HSE gives InN [F-43m] a calculated minimum vertical band gap of 0.392 eV. Measurements on it find a band gap of 0.61 eV (zincblende, direct).
HSE06@PBE gives SnSiC₂ [P3m1] (P3m1 order with 38% unlike pairs) a calculated band-gap energy of 1.98 eV.
WC predicts that manganese sulfide [R3̄m] (+1.6% uniaxial strain along [0001]) has a net spin moment of 0.00 μB per atom.
r²SCAN gives a two-dimensional crystal of hafnium disulfide (+3% biaxial strain in its plane) an ionization potential of 6.94 eV.
GGA-PBEsol gives sodium lanthanum titanate [I4̄2m] (+2.4% biaxial strain in the (001) plane, other dimensions held) a ⟨dNN⟩ of 2.081 Å, a minimum first-shell coordination distance d_min of La of 2.495 Å and a maximum first-shell La–neighbour separation r_max of 2.767 Å.
PET-OMat-S (machine-learned potential) gives Fe₃Co₃Pb₂C₂ [P4̄m2] a formation energy from the elements of 0.26 eV per atom.
r²SCAN predicts that LiRhZn₂ [Fm3̄m] has a mass density of 7.556 g/cc, a ⟨dNN⟩ of 2.580 Å, a unit-cell parameter a of 5.958 Å and an avg. NN distance at the Zn site (8 neighbors) of 2.580 Å.
SevenNet-l3i5 (machine-learned potential) predicts that hexagonal potassium antimonide (+2% biaxial strain in the (0001) plane, other dimensions held) (remark: without LO-TO splitting) has a highest phonon wavenumber at q = 0 (without LO–TO splitting) of 116 cm^-1.
HSE03 gives stannite Cu₂HgGeS₄ a calculated minimum vertical band gap of 0.910 eV. Experimentally, Cu2HgGeS4 (high-temperature orthorhombic, Pmn21) has a band gap of 1.6 eV.
GGA-PBEsol predicts that VWC [Pmn21] (+1.6% uniaxial strain along [100]) has a near-Fermi-level density of states (DOS, window half-width ≈ 0.2 eV) of 0.512 states/eV per atom, an energy difference ΔE with respect to the unstrained lattice of 3.736 meV atom⁻¹ and a uniaxial tensile stress (negative in compression) of 6.488 GPa.
GGA-PBE gives a two-dimensional crystal of zirconium diselenide (-1.2% uniaxial strain along a shortest lattice vector) (remark: without LO-TO splitting) a highest phonon wavenumber at q = 0 (without LO–TO splitting) of 252 cm^-1.
WC gives NbMoO₅ [I4mm] (remark: doubtful: it includes the strain energy of another functional's geometry) a formation energy from the elements of -2.18 eV per atom.
GGA-PBEsol predicts that Nb₄MnC₂S₄ [P2/m] (+3% uniaxial strain along [100]) has a net spin moment of 0.15 μB per atom.
DFT-LDA gives MgAg [R3̄m] (-4.5% biaxial strain in the (0001) plane, other dimensions held) a near-Fermi-level density of states (DOS, window half-width ≈ 0.2 eV) of 0.308 states/eV per atom, a Fermi-surface average of vF of 10.45 10⁵ m/s, an energy difference ΔE with respect to the unstrained lattice of 47.73 meV atom⁻¹ and an average in-plane stress (tensile positive) of -10.96 GPa.
SevenNet-0 (machine-learned potential) predicts that PtPdAu₂ [P2/m] (+1% uniaxial strain along [001]) has an energy difference ΔE with respect to the unstrained lattice of 0.349 meV atom⁻¹ and a uniaxial tensile stress (negative in compression) of 0.672 GPa.
GGA-PBEsol predicts that ScGaN₂ [P4/mmm] has a volume per atom of 10.4 Å³ per atom.